{"compound": "In4Ga2As3Sb3", "space_group": "C2", "method": "WC", "remark": "doubtful: it includes the strain energy of another functional's geometry", "E_form [eV/atom]": -0.14}
{"compound": "C2AsPTe", "system": "isolated sheet", "method": "GGA-PBEsol", "E_form [eV/atom]": 0.75}